First-principles data

Formula  System  Method  Remark  Result
Cl_O in a-InGaZnO4  at an O site originally bonded to Ga at 1.82 Å, In at 2.10 Å, In at 2.11 Å  r²SCAN  a learned potential made the glass; not checked against measurements; one site in one model  (1+/1-) thermodynamic transition level below the conduction band edge -0.96 eV
H interstitial in amorphous In-Ga-Zn-O (In:Ga:Zn = 3:1:2)  mean over samples  HSE06  a learned potential made the glass; not checked against measurements; the RPA puts such levels lower in energy  level depth E_C − ε(+1/-1) with each charge at its own most stable site (charge -1 limited to the hydride form) -1.05 eV
an O vacancy in amorphous In-Zn oxide (In:Zn = 1:3)  153-atom sample no. 4  HSE06  a learned potential made the glass; not checked against measurements; the RPA puts such levels lower in energy  energy separation E_C − E_T for the +2/0 transition between the lowest-energy sites of the two charge states -0.26 eV